Simulation summary

Ti₃Ni₄ (112̄0) (space group R3̄), outermost layer 2 Ni, subsurface Ti and, on the other side, outermost layer Ti, subsurface Ni | DFT (r2SCAN) | mean surface energy γ 2.15 J m-2 | mean direction-averaged surface stress (tensile positive) 1.7 N/m